1. zinc-blende CdTe (F-43m), Na on Cd's site next to interstitial H, charge 0, atom: Cd with 4 Te at 2.79 to 2.91 Å and 1 Na at 3.28 Å, 3.3 Å from the defect: PBEsol ΔSCF on r2SCAN geometries (remark: such values missed their lab check, which had only other elements) Cd 3d core-electron binding energy shift (ΔCEBE) relative to the pristine lattice 0.00 eV